Computed values

With r²SCAN, we obtain for the (213̄0) surface of 2H-YCuO₂ (P6₃/mmc) (CuO₂-terminated, with 2 Y beneath, from the bulk band edges) an electron affinity of 1.49 eV.
Calculations on a neutral palladium vacancy defect (v_Pd) in Pd₃S (Cmcm) (at (0.19, 0.35, 0.25), Wyckoff 8g, in the Pd-rich regime) with r²SCAN yield a unrelaxed formation energy of 0.60 eV and a change of net moment of 0.0 μB.
Calculations on the (110) surface of Ca₃Ga₄O₉ (Cmm2) (terminated by a half-occupied layer of O, with Ga beneath) with r²SCAN yield a filled surface states above valence top of 0.88 eV and a tensile surface stress averaged over directions of -0.5 N/m.
With r²SCAN, we obtain for PbTaS2 (P63/mmc) a states at Fermi level with spin-orbit coupling of 0.34 per eV per atom.
With r²SCAN+U, we obtain for a random alloy of BaNi0.25Co0.75O3 (P63/mmc) a mean sizes of spin moments in atomic spheres (Co) of 0.92 μB.
Calculations on sodium at the calcium position (Na_Ca) in orthorhombic Ca₂Sn (Wyckoff position 4c at (0.16, 0.25, 0.57), growth conditions giving the defect its lowest formation energy) with r²SCAN with HSE06 band edges yield a formation energy with Fermi level in mid gap of -0.06 eV.
With r²SCAN with HSE06 band edges, we obtain for nitrogen at the oxygen position (N_O) in CsNaTiO₃ (Cmcm) (8e site at (0.29, 0, 0), most favorable growth conditions for the defect) a formation energy with Fermi level in mid gap of 1.75 eV.
Calculations on the (101̄0) surface of Al₇S₁₀ (R32) (terminated by S (out of Al₃S), with a half-occupied layer of S, Al (out of AlS), AlS₂, S, S (out of AlS), a half-occupied layer of S, 3 Al (out of Al₃S) and S beneath, from the bulk band edges) with r²SCAN yield an ionization energy of 6.67 eV.
Calculations on the (010) surface of double perovskite LiLa₂ReO₆ (O-terminated, with O beneath, from the bulk band edges) with r²SCAN yield an ionization energy of 3.97 eV.
With r²SCAN, we obtain for the Al–Ga antisite pair in ordered AgGa₀.₅Al₀.₅O₂ (P3̄m1) (charge: 0) an energy to exchange two nearby atoms of -0.10 eV.
Calculations on oxygen at the arsenic position (O_As) in AgGa₃As₂Se₂ (P4̄m2) (at the allowed chemical potentials that minimize its formation energy) with r²SCAN with HSE06 band edges yield a formation energy with Fermi level in mid gap of 2.28 eV.
With r²SCAN, we obtain for the (101) surface of GdCoC (P4₂/mmc) (Gd-terminated, with CoC₂ beneath) a work function of 2.66 eV.